Simulation summary

formula & space group & theory & ΔE$_f$ [eV atom⁻¹] \\
\hline
MgMn6Sn3Ge3 & P-6m2 & r2SCAN & -0.04 \\